First-principles data

Within DFT (r2SCAN), platinum in an interstitial position in monoclinic zirconium dioxide (remark: this charge state isn't settled) is found to have a d_min(Pt–O), q = +4 of 1.96 Å.
Within hybrid DFT (HSE06), platinum in an interstitial position in B-tantala is found to have a d_min(Pt–O), q = +6 of 1.88 Å, a d_min(Pt–O), q = +5 of 1.89 Å, a d_min(Pt–O), q = +4 of 1.95 Å, a d_min(Pt–O), q = +2 of 1.98 Å and a d_min(Pt–O), q = 0 of 1.96 Å.